{"formula": "Fr2Li2Hg2Te3Se", "sg": "No. 5", "xc": "vdW-DF-cx", "remark": "doubtful: it includes the strain energy of another functional's geometry", "ΔE_mix vs. I-4m2 FrLiHgSe2 and I-4m2 FrLiHgTe2 [meV/atom]": 5.935}